Computed values

[r²SCAN] TiCr2Pd9 in P4/mmm: transverse speed of sound in a polycrystal = 2.559 km/s, elastic Debye temperature = 348.0 K
[r²SCAN] tetragonal CrPt4AuP in #123: transverse speed of sound in a polycrystal = 1.786 km/s, elastic Debye temperature = 241.2 K
[SevenNet-l3i5 (machine-learned potential)] orthorhombic TiPtO4 in #44: transverse speed of sound in a polycrystal = 3.091 km/s, elastic Debye temperature = 463.1 K
[PET-OMat-S (machine-learned potential)] orthorhombic ZrTiFe2Ir2Ga2 in #23: transverse speed of sound in a polycrystal = 2.679 km/s, elastic Debye temperature = 368.4 K
[MACE-MPA-0 (machine-learned potential)] V2Mn4GeSi in I4mm: transverse speed of sound in a polycrystal = 3.616 km/s, elastic Debye temperature = 527.2 K
[PET-OMat-S (machine-learned potential)] orthorhombic ordered PtGe0.5Sn0.5 in #43: transverse speed of sound in a polycrystal = 1.760 km/s, elastic Debye temperature = 220.4 K
[PBEsol] rhombohedral IrCo2PdGa4 in #166: transverse speed of sound in a polycrystal = 2.227 km/s, elastic Debye temperature = 318.5 K
[PBEsol] CrPtAl in P63/mmc (remark: not the ground state): transverse speed of sound in a polycrystal = 2.233 km/s, elastic Debye temperature = 307.0 K
[HISS] orthorhombic CaNiSi2 in #65: transverse speed of sound in a polycrystal = 4.386 km/s, elastic Debye temperature = 567.4 K
[PBEsol] tetragonal CaCoPtSi2 in #119: transverse speed of sound in a polycrystal = 2.924 km/s, elastic Debye temperature = 387.0 K
[BEEF-vdW] orthorhombic WNbPt2 in #65: transverse speed of sound in a polycrystal = 2.702 km/s, elastic Debye temperature = 355.3 K
[MACE-MPA-0 (machine-learned potential)] monoclinic TiNiAl6 in #5: transverse speed of sound in a polycrystal = 3.590 km/s, elastic Debye temperature = 487.6 K
[PBEsol] Ni4Cu3 in I4/mmm: transverse speed of sound in a polycrystal = 2.950 km/s, elastic Debye temperature = 445.8 K
[PBEsol] Ba2Fe2OSe2F2 in I4/mmm: transverse speed of sound in a polycrystal = 2.393 km/s, elastic Debye temperature = 301.4 K
[PET-MAD-S 1.6 (machine-learned potential)] monoclinic Zr2Ti2Si3GeTe4 in #5 (remark: doubtful: it relaxed to a cell whose proportions differ from the given one's by over 8%): transverse speed of sound in a polycrystal = 2.373 km/s, elastic Debye temperature = 278.7 K
[PBEsol] hexagonal TlCuSe in #194 (remark: doubtful): transverse speed of sound in a polycrystal = 1.516 km/s, elastic Debye temperature = 178.8 K
[r²SCAN] hexagonal TiPdSi in #186: transverse speed of sound in a polycrystal = 3.236 km/s, elastic Debye temperature = 434.9 K
[PBEsol] tetragonal TiTa4Fe5 in #123: transverse speed of sound in a polycrystal = 2.445 km/s, elastic Debye temperature = 342.8 K
[PBEsol] UCuAs2 in P4/nmm: transverse speed of sound in a polycrystal = 2.346 km/s, elastic Debye temperature = 298.3 K
[PBEsol] monoclinic BeHgZn2S3Se in #8: transverse speed of sound in a polycrystal = 2.267 km/s, elastic Debye temperature = 278.6 K
[PBEsol] tetragonal CsGeN in #129: transverse speed of sound in a polycrystal = 1.155 km/s, elastic Debye temperature = 121.4 K
[EAM (force field)] orthorhombic MgZr6Al in #65, Cmmm order: transverse speed of sound in a polycrystal = 2.223 km/s, elastic Debye temperature = 264.5 K
[MACE-MPA-0 (machine-learned potential)] cubic HfRuRhIn in #215: transverse speed of sound in a polycrystal = 2.539 km/s, elastic Debye temperature = 329.6 K
[PET-OMat-S (machine-learned potential)] trigonal BaMoAsO6 in #163: transverse speed of sound in a polycrystal = 2.728 km/s, elastic Debye temperature = 368.1 K